First-principles data

Compound, Symmetry, System, Functional, Remark, Result
monoclinic HfO2, P21/c, "Ru on Hf's site, net spin 2 μB at charge +2 and 3 μB at charge +1", DD-r²SCAN, "a lower electronic state was found; the host also self-traps holes; from an extrapolated curve; such barriers missed their lab check, and real ones can be far lower", classical barrier for hole capture at charge state +1 (configuration-coordinate diagram) 0.07 eV; hole capture barrier from Marcus theory (initial charge state +1) 0.08 eV
beta-Si3N4, -, "Cr dopant on a Si site, net spin 1 μB at charge +1 and 2 μB at charge 0", HISS, "such barriers missed their lab check, and real ones can be far lower", classical barrier for hole capture at charge state 0 (configuration-coordinate diagram) 0.02 eV; hole capture barrier from Marcus theory (initial charge state 0) 0.02 eV
4H-SiC, "P6_3mc, No. 186", "Ir dopant on a Si site, on the hexagonal site of Si, net spin 1 μB at charge 0 and 2 μB at charge -1", HSE06, "from an extrapolated curve; such barriers missed their lab check, and real ones can be far lower", "classical thermal barrier for electron capture from the 1D configuration-coordinate model, starting charge state 0 0.25 eV"
wurtzite GaN, "P6_3mc, No. 186", "Au dopant on a Ga site, net spin 3 μB at charge +1 and 2 μB at charge 0", HISS, "such barriers missed their lab check, and real ones can be far lower", classical barrier for hole capture at charge state 0 (configuration-coordinate diagram) 0.19 eV; hole capture barrier from Marcus theory (initial charge state 0) 0.22 eV
diamond cubic Si, Fd-3m, "Ag on Si's site next to interstitial H, net spin 1 μB at charge -1 and 0 μB at charge -2", HSE06, "one charge would lose its carrier to a band; this level is far from its measurements; such barriers missed their lab check, and real ones can be far lower", "classical thermal barrier for electron capture from the 1D configuration-coordinate model, starting charge state -1 0.03 eV; Marcus barrier for conduction-band electron capture by the -1 charge state 0.03 eV; hole capture barrier from Marcus theory (initial charge state -2) 2.40 eV"